Calculated properties

compound & case & method & remark & core-level Si 2p3/2 binding energy (from the vacuum level of the adsorbate-free surface, calibrated to one measured line) [eV] & core-level Si 2p3/2 binding-energy shift (relative to the substrate's own line) [eV] \\
\hline
adsorbate-free β-Si$_3$N$_4$(10-10) & surface Si atom (bonded to 3 N, and to O of the adsorbate; 0.4 Å above the adsorbate-free surface's top heavy atom; one of 2 alike) beside intact adsorbed O3, areal coverage of 0.76 per square nanometer & PBEsol ΔSCF on r2SCAN+rVV10 geometries & its lab check passed, but had no case like this; a bond of the surface opens & 107.60 & 0.33 \\